Simulation summary

## Ag₂Pd₇ in P3̄1m
r²SCAN results
atomic volume: 15.4 Å3/atom